First-principles data

Crystal  Space group  Case  Theory  Remark  Result
Ti2InN  P63/mmc  Hf substituting for Ti, 1 in 16  HSE06  doubtful: the cell isn't fully relaxed  substitution energy 0.38 eV
TiIrGa5  No. 123  Sn dopant on a Ga site (Sn_{Ga}) (11-fold site), substitution level 1/20  r2SCAN  doubtful: the cells may differ in a second way, such as a distortion that only some of them made, so their differences needn't come from the stated change  density of states within about 0.4 eV of the Fermi level 0.368 states/eV per atom